Calculated properties

Task: estimate the r²SCAN with spin–orbit coupling result for WFeNiIr (I-4m2).
Answer: magnetic anisotropy constant 4.96 MJ/m³, magnetic anisotropy energy 1.6 meV per magnetic atom, magnetic anisotropy field 21 T, magnetic hardness parameter 4.16, bound on the energy product 72 kJ/m³ and spin magnetisation 0.60 T

Task: estimate the r²SCAN+rVV10 shifted to the HSE06 gap result for C13H8AuN3S2 (C2).
Answer: refractive index at 589 nm (along a) 1.85, refractive index at 589 nm (perpendicular to the ab plane) 2.18 and refractive index at 589 nm (along b) 2.21

Q: What does r²SCAN+U give for BiNi$_2$ScO$_6$ (R3)?
A: The electrons per atom (filled shells, Bi 6s) is 1.0, the band centre from the valence band top (filled shells, Bi 6s) is -9.25 eV, the electrons per atom (filled shells, Bi 6p) is 1.1, the band centre from the valence band top (filled shells, Bi 6p) is -4.61 eV, the electrons per atom (filled shells, Ni 3d) is 8.2 and the band centre from the valence band top (filled shells, Ni 3d) is -2.48 eV.

Task: estimate the DFT (r2SCAN) result for NbNi9Si2 (P4/mmm).
Answer: colour CIELAB (L*) 83, colour CIELAB (a*) 0.00, colour CIELAB (b*) 3 and colour CIELAB (C*) 3

Task: estimate the r²SCAN+rVV10 result for W$_2$MoTe$_2$Se$_2$S$_2$ (P3m1).
Answer: gap slope with pressure 4.9 meV/GPa, computed gap slope with log volume -0.17 eV, computed least direct gap slope with log volume -1.56 eV and hydrostatic bulk modulus 34.3 GPa

Task: estimate the DFT (r2SCAN) result for AgAu2Zn6 (C2/m).
Answer: states at the Fermi level per eV per atom of its element (Ag 4d) 0.031, states at the Fermi level per eV per atom of its element (Au 5d) 0.049 and states at the Fermi level per eV per atom of its element (Zn 3d) 0.005

Task: estimate the DFT (r2SCAN) result for LaNpO$_2$Te (Cmcm).
Answer: computed band gap 1.12 eV

Task: estimate the DFT (r2SCAN) result for La$_8$CoAg$_2$ (C2/m).
Answer: states at the Fermi level per eV per atom of its element (La 5d) 0.99, states at the Fermi level per eV per atom of its element (La 4f) 0.10, states at the Fermi level per eV per atom of its element (Co 3d) 0.32 and states at the Fermi level per eV per atom of its element (Ag 4d) 0.037

Task: estimate the r²SCAN shifted to the HSE06 gap result for NaBi$_3$O$_2$(AsO$_4$)$_2$ (P1).
Answer: refractive index at long wavelengths 2.02, electronic permittivity 4.10, refractive index at 589 nm 2.08, birefringence at long wavelengths 0.071, birefringence at 589 nm 0.080 and Abbe number 27

Task: estimate the DFT (r2SCAN) result for Sr$_2$Rh$_2$Cu$_3$ (C2/m).
Answer: volume 19.8 Å³/atom

Q: What does DFT (r2SCAN) give for Ti$_6$PtTe$_2$ (P-62m)?
A: The resistivity times mean free path along worst axis is 60.4 ×10⁻¹⁶ Ω m².

Q: What does r²SCAN+U give for FeSbF$_4$ (C2/m)?
A: The electrons per atom (filled shells, F 2p) is 5.7 and the band centre from the valence band top (filled shells, F 2p) is -6.11 eV.

Q: What does DFT (r2SCAN) give for Ca$_3$Au$_2$Sn$_3$ (Cmcm)?
A: The states at Fermi level with spin-orbit coupling is 0.36 per eV per atom.

Q: What does DFT (r2SCAN) give for Ba$_2$CuGa$_7$ (P-4m2)?
A: The states at the Fermi level per eV per atom of its element (Ba 5d) is 0.30, the states at the Fermi level per eV per atom of its element (Cu 3d) is 0.11, the states at the Fermi level per eV per atom of its element (Ga 4s) is 0.030 and the states at the Fermi level per eV per atom of its element (Ga 4p) is 0.24.

Q: What does DFT (r2SCAN) give for HfTiSnC (P63mc)?
A: The mean Bader basin volume (Hf) is 13.6 Å³, the mean Bader basin volume (Ti) is 10.0 Å³, the mean Bader basin volume (Sn) is 26.8 Å³ and the mean Bader basin volume (C) is 14.1 Å³.

Q: What does DFT (r2SCAN) give for PdAu$_8$Al$_2$ (C2/m)?
A: The absorption of a small sphere in water (400 to 700 nm) is 24 μm²/μm³ and the absorption of a small sphere in water (700 to 1350 nm) is 2.9 μm²/μm³.

Task: estimate the DFT (r2SCAN) result for Sr$_6$IrAu$_3$ (P2$_1$/c).
Answer: resistivity times mean free path along worst axis 113 ×10⁻¹⁶ Ω m²

Q: What does DFT (r2SCAN) give for HoPt$_2$In (P6$_3$/mmc)?
A: The shear modulus is 40.0 GPa, the Young's modulus is 109 GPa, the Poisson ratio is 0.37, the density is 14 g/cm³, the hydrostatic bulk modulus is 138 GPa and the universal anisotropy index is 0.24.

Q: What does DFT (r2SCAN) give for YFeCo$_2$ (R-3m)?
A: The resistivity times mean free path along worst axis is 19.9 ×10⁻¹⁶ Ω m² and the spin polarisation of current is 22 %.

Task: estimate the DFT (r2SCAN) result for Mg$_4$ZrPt$_{15}$ (P4/mmm).
Answer: field gradient Vzz (Zr) -0.61 ×10²¹ V/m², field gradient's asymmetry (Zr) 0.00, quadrupole coupling size (Zr) 2.59 MHz and highest NQR line (Zr) 0.776 MHz

Task: estimate the DFT (r2SCAN) result for La$_2$ZrPd$_3$Ge$_4$ (P-4m2).
Answer: elastic constant (C11) 153 GPa, elastic constant (C12) 84.9 GPa, elastic constant (C13) 87.7 GPa, elastic constant (C33) 152 GPa, elastic constant (C44) 44.4 GPa and elastic constant (C66) 34.5 GPa

Task: estimate the DFT (r2SCAN) result for Sr$_2$Cu$_2$NpS$_5$ (C2/m).
Answer: electron mass (along b) 4.5 m_e and electron mass (at 16° from the normal to the ab plane) 6.6 m_e

Q: What does DFT (r2SCAN) give for HfTaSi (I4/mmm)?
A: The resistivity times mean free path along worst axis is 19.4 ×10⁻¹⁶ Ω m².

Q: What does r²SCAN+U give for BaV$_2$F$_8$ (C2/m)?
A: The energy above hull is 64 meV/atom and the density is 4.38 g/cm³.